DFT results

Within r²SCAN, InAl2CrS6 (C2/c) is found to have a site moments (Cr) of 2.78 μB.